Crystal, Space group, System, Theory, Net moment [μB per atom]
(10-10)-oriented TiCu2 surface, P63/mmc, thickness t = 12.5 Å, GGA-PBEsol, 0.38